Computed values

cubic Nb (Fm-3m) | DFT-PBEsol | density of states within about 0.2 eV of the Fermi level: 1.535 states/eV per atom
cubic PdSi (F-43m) | PW91 | density of states within about 0.2 eV of the Fermi level: 0.446 states/eV per atom | mean Fermi velocity: 9.562 10⁵ m/s | energy relative to the P213 structure: 363.8 meV/atom
cubic CaIn (Pm-3m), +2% uniaxial strain along [111], other dimensions held | DFT-PBE | density of states within about 0.2 eV of the Fermi level: 0.507 states/eV per atom | mean Fermi velocity: 8.707 10⁵ m/s | energy relative to the unstrained cell: 2.487 meV/atom | uniaxial stress, positive in tension: 1.420 GPa
PtSTe, 2D sheet | WC | density of states within about 0.2 eV of the Fermi level: 1.159 states/eV per atom
orthorhombic CoNbO4 (Cmmm), at 5 GPa | DFT-PBEsol | density of states within about 0.2 eV of the Fermi level: 0.359 states/eV per atom
orthorhombic Mo2Si4TiZr (Pmm2), -2% uniaxial strain along [001] | LAK | density of states within about 0.2 eV of the Fermi level: 0.485 states/eV per atom
PtGeAs (F-43m) | DFT-r2SCAN | density of states within about 0.2 eV of the Fermi level: 0.438 states/eV per atom | mean Fermi velocity: 8.035 10⁵ m/s
SnSi2CGe2 (Cm) | DFT-r2SCAN | density of states within about 0.2 eV of the Fermi level: 0.120 states/eV per atom
Ag3Pd3Sn2 (Pm), on the lattice of Ag3Cu3Sn2 | DFT-r2SCAN | density of states within about 0.2 eV of the Fermi level: 0.313 states/eV per atom
cubic AgTi (Pm-3m) | DFT-PBEsol | density of states within about 0.2 eV of the Fermi level: 0.938 states/eV per atom | mean Fermi velocity: 2.833 10⁵ m/s | spin polarisation near the Fermi level: -2.93 % | largest spin moment on one atom: 0.666 μB
HfZr2N3 (Immm) | DFT-PBEsol | density of states within about 0.2 eV of the Fermi level: 0.316 states/eV per atom
monoclinic NbPtSe2Te2 (Pm) | DFT-PBE | density of states within about 0.2 eV of the Fermi level: 0.566 states/eV per atom
tetragonal Mn6N2PtTa (P4/mmm), on the lattice of Mn6RuPtN2 | DFT-PBE (remark: doubtful) | density of states within about 0.2 eV of the Fermi level: 0.918 states/eV per atom | spin polarisation near the Fermi level: 20.87 % | largest spin moment on one atom: 3.192 μB
trigonal CMo2P3Ru2 (P3m1), +2.25% biaxial strain in the (0001) plane, other dimensions held | DFT-PBE | density of states within about 0.2 eV of the Fermi level: 0.666 states/eV per atom | energy relative to the unstrained cell: 18.50 meV/atom | mean in-plane stress, positive in tension: 9.504 GPa
rhombohedral PbSb2Si (R3m) | revTPSS | density of states within about 0.2 eV of the Fermi level: 0.403 states/eV per atom | mean Fermi velocity: 6.487 10⁵ m/s
tetragonal BaO4RuSr (I4mm), -1% biaxial strain in the (001) plane | DFT-PBE | density of states within about 0.2 eV of the Fermi level: 0.531 states/eV per atom | energy relative to the unstrained cell: 2.497 meV/atom | mean in-plane stress, positive in tension: -2.962 GPa
β-Sn (I41/amd) | DFT (LDA) | density of states within about 0.2 eV of the Fermi level: 0.471 states/eV per atom | mean Fermi velocity: 12.84 10⁵ m/s
tetragonal Cu2O4SnZn (P4mm), at 4.5 GPa | r2SCAN+D3(BJ) | density of states within about 0.2 eV of the Fermi level: 0.269 states/eV per atom
monoclinic N4NbTaZr2 (P2/m), at 8 GPa | MS2 | density of states within about 0.2 eV of the Fermi level: 0.345 states/eV per atom
tetragonal As2Fe2LiZn (P4mm), -1% uniaxial strain along [001] | SCAN | density of states within about 0.2 eV of the Fermi level: 0.440 states/eV per atom
FeB-type HfSi | DFT-PBE | density of states within about 0.2 eV of the Fermi level: 0.220 states/eV per atom
hexagonal PtRu9 (P-6m2), at 3 GPa | optB88-vdW | density of states within about 0.2 eV of the Fermi level: 0.882 states/eV per atom
Fe3Co3Ni4 (P4mm), -2% uniaxial strain along [001] | DFT-PBE | density of states within about 0.2 eV of the Fermi level: 0.832 states/eV per atom | spin polarisation near the Fermi level: -60.26 % | largest spin moment on one atom: 2.644 μB | energy relative to the unstrained cell: 2.866 meV/atom | uniaxial stress, positive in tension: -3.825 GPa
tetragonal Ga2Zr3 (P4/mbm), +3% shear strain between [100] and [001] | DFT-PBEsol | density of states within about 0.2 eV of the Fermi level: 1.076 states/eV per atom | energy relative to the unstrained cell: 4.857 meV/atom | shear stress: 2.670 GPa